DFT results

Ge4W3N9 [P-6m2] by r2SCAN, from the optical spectrum => plasma frequency ωp of the free electrons 2.26 eV
GaSiPN4 [R-3] by fully quasi-harmonic phonons in HSE06 (with r2SCAN's k-mesh correction) => HSE06 fully quasi-harmonic mean linear CTE at 300 K 1.5 10⁻⁶/K
MoO3 [I4/m], temperature: 300 by HSE => maximum directional lattice thermal conductivity κ_lat at T = 300 K (BTE with HSE06 force constants) 6.80 W m-1 K-1, direction-averaged LTC in the isotopically pure limit at 300 K (phonon BTE at the HSE06 level) 3.58 W m-1 K-1, relative contribution of four-phonon processes to the scattering of heat-carrying modes at 300 K, from the Boltzmann transport equation with HSE06 13.6 %, HSE06 BTE mean free path Λ50 at 50% thermal conductivity accumulation at 300 K 9.2 nm, lattice contribution to the a-axis thermal conductivity at 300 K (HSE06 + BTE) 1.92 W m-1 K-1, κL along b at 300 K (BTE, HSE06) 1.92 W m-1 K-1
SrPb2SeS2 [Immm] by G₀W₀@r2SCAN (with r2SCAN's spin-orbit coupling added) => calculated minimum direct band gap (G0W0+SOC) 1.74 eV, calculated energy difference between the lowest direct and fundamental quasiparticle gaps (G₀W₀ including spin–orbit coupling) 0.00 eV
TaBeB [C2/m] by r²SCAN => √⟨v_F²⟩ 7.54 10⁵ m/s, a-axis plasma frequency 3.08 eV, plasma frequency for light polarized along b 3.15 eV, Drude plasma frequency for E ∥ c 3.09 eV
Cu2MgGeTe4 [I-42m], temperature: 300, mass of: Mg, mass: 112.4 by Boltzmann equation in PET-MAD, on a structure that the potential relaxed and DFT didn't, with Mg's mass set to 112.4 => average lattice thermal conductivity at 300 K from the Boltzmann transport equation (machine-learned potential, mass of one element changed) 5.95 W m-1 K-1, lattice thermal conductivity along the most conductive direction at 300 K from the Boltzmann transport equation (machine-learned potential, atomic mass of one element changed) 6.17 W m-1 K-1, phonon thermal conductivity κph in the lowest-κ direction at 300 K, from the Boltzmann equation with an ML potential and a modified mass for one element 5.50 W m-1 K-1, ratio of maximum to minimum directional lattice thermal conductivity at 300 K from the Boltzmann transport equation with a machine learning potential and a modified atomic mass for one element 1.12, average isotopically pure lattice thermal conductivity at 300 K (BTE, machine-learning potential, atomic mass of one element changed) 6.09 W m-1 K-1, mean frequency-normalised phonon broadening at 300 K from Boltzmann transport using an ML force field with one element's atomic mass artificially changed 1.28 %
LiMg2Si4As7 [P21] by DFT-LDA => rigidity modulus 28 GPa, modulus of elasticity in tension 73 GPa
LaRuIrB2 [F222] by r²SCAN => ΔEf -0.76 eV atom⁻¹
Sr3BiN [P63/mmc], temperature: 600, bands: hse06, carriers: holes, doping: 19 by AMSET without the carriers' screening of phonons (r2SCAN's bands fitted to HSE06's, with spin-orbit coupling) => μh (AMSET, 600 K) 47 cm2/V·s, AMSET-calculated p-type mobility at 600 K along the axis with the second-highest mobility 45 cm2/V·s, fraction of hole scattering due to polar phonons in the pure crystal at 600 K 99 %, inverse hole lifetime due to polar phonons in the impurity-free crystal at 600 K 138.0 per ps, AMSET carrier mobility at a p-type doping level of 10¹⁹ cm⁻³ and T = 600 K 42 cm2/V·s, p-type conductivity at p = 10¹⁹ cm⁻³ and 600 K (AMSET) 68 S/cm
PmPt2B2C [I4/mmm] by r²SCAN => bulk modulus B 211 GPa
Cs2PdC2 [P-3m1], temperature: 300 by Boltzmann equation in r2SCAN => average κL at 300 K (BTE, r2SCAN) 4.56 W m-1 K-1, lattice thermal conductivity along the least conductive direction at 300 K (BTE, r2SCAN) 1.13 W m-1 K-1, κL,max/κL,min at 300 K (r2SCAN, BTE) 10.13, mean fractional phonon linewidth ⟨Γ/ω⟩ at T = 300 K from r²SCAN 3.9 %
YAlGe [Cmcm] by r2SCAN, with independent particles => imaginary part of the film's refractive index at 365 nm 3.10, film n at 365 nm 2.87